FeRh2Ga3 intermetallic (P4/mmm) by DFT-r2SCAN → volume per atom 12.9 Å3/atom
Sr2SiGeH12 (R-3m), +1.2% biaxial strain in the (0001) plane by DFT-r2SCAN (remark: doubtful) → hole conductivity effective mass (directional harmonic mean) 0.764 m0
CdClI (P2_1/m), +3.6% uniaxial strain along [001] by HSE06+D3 → calculated direct gap Eg,dir 3.309 eV, E(ε) − E(0) 4.178 meV/atom, σ (uniaxial, tension positive) 1.188 GPa
CoAgSn6 (R-3) by DFT-HSE06 → volume per atom 24.1 Å3/atom
Co4Ni3Ga (I4/mmm), -0.5% biaxial strain in the (001) plane by DFT-PBEsol → net spin moment 0.89 μB per atom
Ba6AlSbP (P-6) by DFT-HSE06 → calculated band gap 0.00 eV
PbFCl-type GdOCl, -1.5% uniaxial strain along [001] by DFT-PBEsol → ⟨ε⊥⟩ 0.460 %
CdS (cadmium sulfide) (P4_2/mnm) by BEEF-vdW → formation energy per atom -0.66 eV/atom [experiment: CdS (hexagonal, P63mc): formation enthalpy = -149.4 kJ/mol (298 K)]
BaMoV2O8 (barium molybdenum vanadium oxide) (P-3m1) by TASK → net spin moment 0.17 μB per atom
Te (R-3), at 2 GPa by sX-LDA → calculated band gap 0.59 eV [experiment: Te (hexagonal, P3121) at ambient pressure: band gap = 0.33 eV]
V2S3 (R-3c) by DFT-PBEsol → formation energy per atom -1.03 eV/atom
NiTeBr (C2/m) by rMS-RPBEl → near-Fermi-level density of states (DOS, window half-width ≈ 0.2 eV) 0.792 states/eV per atom
K2In3 intermetallic (I4/mmm) by HISS+SOC → volume per atom 36.1 Å3/atom
C10F8 (P21/c), at 0.5 GPa by DSH → calculated direct gap Eg,dir 5.872 eV
MnRu2PdCo2 intermetallic (P4mm) by SevenNet-l3i5 (machine-learned potential) (remark: not the ground state) → G_VRH 90.77 GPa, isotropic Young's modulus in the Voigt–Reuss–Hill (VRH) scheme 223.3 GPa, single-crystal elastic constant C11 313.6 GPa, single-crystal elastic constant C12 -25.10 GPa, single-crystal elastic constant C13 106.8 GPa, single-crystal elastic constant C33 248.1 GPa
C26H12Br4GaS14 (P21/m), +0.8% biaxial strain in the (001) plane by DFT-r2SCAN → near-Fermi-level density of states (DOS, window half-width ≈ 0.4 eV) 0.056 states/eV per atom
C10H24Cu2N4O8 (P-1), at 0.5 GPa by HSE06+D3(BJ) (remark: not the ground state) → calculated band gap 3.33 eV
Pb4SnS2Se3 (R-3m) by DFT-HSE06 → calculated direct gap Eg,dir 0.552 eV
Cu2CdGeSeS3 (P1) by DFT (LDA) (remark: doubtful: it includes the strain energy of another functional's geometry) → formation energy per atom -0.44 eV/atom
TaPt (Pm-3m), on the lattice of TaCo by DFT-HSE06 → calculated band gap 0.00 eV [experiment: unstrained TaPt (phase not stated): band gap = 0 eV (a metal, no gap)]
Fe2CoPt2Ni3 intermetallic (Pmmm), -0.75% uniaxial strain along [100] by DFT-PBEsol → near-Fermi-level density of states (DOS, window half-width ≈ 0.2 eV) 0.681 states/eV per atom, spin polarization near EF -43.66 %, maximum atom-resolved spin moment 2.914 μB, E(ε) − E(0) 0.481 meV/atom, σ (uniaxial, tension positive) -1.463 GPa
L10 FeNi (P4/mmm), +2.4% uniaxial strain along [001] by DFT-PBEsol → near-Fermi-level density of states (DOS, window half-width ≈ 0.2 eV) 0.641 states/eV per atom, avg. Fermi velocity vF 4.469 10⁵ m/s, spin polarization near EF -30.37 %, maximum atom-resolved spin moment 2.535 μB, E(ε) − E(0) 3.967 meV/atom, σ (uniaxial, tension positive) 4.958 GPa [experiment: unstrained Fe0.5Ni0.5 (alloy, Fm-3m): ordered moment = 2.54 μB (single crystal, for Fe, 300 K, disordered, neutron scattering)]
Nb2RuCo3 intermetallic (R-3m), +3% biaxial strain in the (0001) plane by rMS-RPBEl → near-Fermi-level density of states (DOS, window half-width ≈ 0.2 eV) 1.508 states/eV per atom
CaAsP (Pna2_1) by mBEEF (remark: doubtful) → hole conductivity effective mass (directional harmonic mean) 3.330 m0